Within HSE06@PBE, a (11-20)-oriented slab of AlBN<sub>2</sub> (about 7 Å thick, with P for the outermost N) is found to have an ionization potential of 6.06 eV.
An atomically thin sheet of BiSb<sub>3</sub>Se<sub>2</sub>Te<sub>4</sub> (space group Pm, No. 6) (1 layer) was studied in HSE06@PBE, where its ionization potential equals 5.13 eV.
Within GGA-PBE, the (11-20) surface of Cd2ZnS3 (space group P3m1) (6.1 Å film) is found to have an ionization potential of 5.95 eV.
Within MS2, the (001) scheelite-type RbTcO<sub>4</sub> surface (space group I4<sub>1</sub>/a, No. 88) (9.8 Å film) is found to have an ionization potential of 7.69 eV.
Within WC, the (010) ordered Cd<sub>0.75</sub>Zn<sub>0.25</sub>S<sub>0.25</sub>Se<sub>0.75</sub> surface (space group Cm, No. 8) (10.4 Å film) is found to have an ionization potential of 5.87 eV.
An atomically thin sheet of As<sub>2</sub>Se<sub>3</sub> (space group P2<sub>1</sub>/c, No. 14) (3 layers) was studied in DFT-LDA, where its ionization potential equals 5.25 eV.
Within r²SCAN+rVV10, the (10-10) ordered Si<sub>0.5</sub>Ge<sub>0.5</sub> surface (space group P6<sub>3</sub>mc, No. 186) (13.6 Å film, hydrogen-capped) is found to have an ionization potential of 4.47 eV.
Within GGA-PBE, the (11-20) ordered In<sub>0.5</sub>Al<sub>0.5</sub>N surface (space group P3m1, No. 156) (5.0 Å film) is found to have an ionization potential of 5.09 eV.
Within GGA-PBEsol, the (100) surface of MgTa2O6 (space group P42/mnm) (9.5 Å film) is found to have an ionization potential of 8.11 eV.
The (11-20) surface of HgMgTe2 (space group R3m) (6.9 Å film) was studied in DFT-LDA, where its ionization potential equals 5.46 eV.
Within LAK, the (10-10) surface of MgLiP (space group P-62m) (22.7 Å film) is found to have an ionization potential of 4.02 eV.
An atomically thin sheet of 1T-HfS<sub>2</sub> (2 layers) was studied in GGA-PBE, where its ionization potential equals 6.37 eV.